{"formula": "YScTa2O8", "sg": "P2", "xc": "DFT-PBE", "lattice constant a [Å]": 4.980, "lattice constant b [Å]": 5.777, "lattice constant c [Å]": 5.235}
{"formula": "Co2NiRuSi8", "sg": "Fmmm", "xc": "DFT-PBE", "density of states within about 0.4 eV of the Fermi level [states/eV per atom]": 0.351}
{"formula": "BiS2", "sg": "C2/m", "case": "(001) surface, 22.0 Å film", "xc": "PBE0@PBE", "electron affinity [eV]": 3.3}
{"formula": "ordered In0.5Ga0.5Se0.75Te0.25", "sg": "R3m", "case": "Ga_{i} (q = 0) defect, 32-atom supercell", "xc": "r2SCAN+D3(BJ)", "largest shift of a host atom [Å]": 0.320}